[PBEsol with a finer k-mesh on r2SCAN+rVV10 geometries] a shorted capacitor of polar (Pca21) Hf0.5Zr0.5O2 (001) between Ta-ended TaN(111) electrodes, 8 cation planes thick, ordered alloy, rock-salt TaN strained to fit the film, abrupt single-domain model, polarization counted from cubic fluorite, with 1/2 O added for each outermost cation at its top interface, polarized toward the top interface (remark: not checked against measurements; an electrode reconstructed; an electrode reconstructed in the reference capacitor; includes any change in the interface's reconstruction): energy change from the stoichiometric interface (relative to O2 at 0 K, uncorrected) = -4.48 eV per O added
[r2SCAN+rVV10] (001)-oriented polar orthorhombic Hf0.5Zr0.5O2 (space group Pca2_1) between short-circuited nitrogen-terminated TiN(111) electrodes, abrupt-interface monodomain model, ordered alloy 8 cation planes thick, TiN (rock salt) epitaxially strained to the film, P vs. cubic fluorite, added O coverage of 1/2 per outermost cation at the upper interface, P toward the upper interface (remark: not checked against measurements; an electrode reconstructed; an electrode reconstructed in the reference capacitor; includes any change in the interface's reconstruction): energy change from the stoichiometric interface (relative to O2 at 0 K, uncorrected) = -2.21 eV per O added
[r2SCAN+rVV10] (001)-oriented polar orthorhombic Hf0.5Zr0.5O2 (space group Pca2_1) between short-circuited oxygen-terminated IrO2(100) electrodes, 8 cation planes thick, ordered alloy, rutile IrO2 strained to fit the film, abrupt single-domain model, polarization counted from cubic fluorite, with 1 O added for each outermost cation at its top interface, polarized away from the top interface (remark: not checked against measurements; the film became distorted at an interface; the reference film became distorted at an interface; includes any change in the interface's reconstruction): energy change from the stoichiometric interface (relative to O2 at 0 K, uncorrected) = 0.58 eV per O added
[PBEsol on r2SCAN+rVV10 geometries] ferroelectric Pca2_1 HfO2(001) film sandwiched between Mo(110) electrodes under short-circuit conditions, 8 cation planes thick, bcc Mo strained to fit the film, abrupt single-domain model, polarization counted from cubic fluorite, with 1 O added for each outermost cation at its top interface, polarized away from the top interface (remark: not checked against measurements; an energy is sensitive to the k-mesh; includes any change in the interface's reconstruction): energy change from the stoichiometric interface (relative to O2 at 0 K, uncorrected) = -3.77 eV per O added
[RPBE on r2SCAN+rVV10 geometries] a shorted capacitor of polar (Pca21) ZrO2 (111) between Ru(0001) electrodes, 6 cation planes thick, hcp Ru strained to fit the film, abrupt single-domain model, polarization counted from cubic fluorite, with 1/2 O added for each outermost cation at its top interface, polarized toward the top interface (remark: not checked against measurements; includes any change in the interface's reconstruction): energy change from the stoichiometric interface (relative to O2 at 0 K, uncorrected) = -2.60 eV per O added
[RPBE on r2SCAN+rVV10 geometries] a shorted capacitor of polar (Pca21) HfO2 (111) between Ru(0001) electrodes, 6 cation planes thick, hcp Ru strained to fit the film, abrupt single-domain model, polarization counted from cubic fluorite, with 1/2 O added for each outermost cation at its top interface, polarized toward the top interface (remark: not checked against measurements; includes any change in the interface's reconstruction): energy change from the stoichiometric interface (relative to O2 at 0 K, uncorrected) = -2.63 eV per O added
[r2SCAN+rVV10] (001)-oriented polar orthorhombic Hf0.5Zr0.5O2 film (space group Pca2_1) between two short-circuited RuAl(110) electrodes, N = 8 cation planes, ordered alloy, CsCl-type RuAl electrodes strained to the film, abrupt, single domain, P zero in cubic fluorite, 1/2 extra O per outermost cation at the top interface, P pointing away from the bottom interface (remark: not checked against measurements; includes any change in the interface's reconstruction): energy change from the stoichiometric interface (relative to O2 at 0 K, uncorrected) = -4.06 eV per O added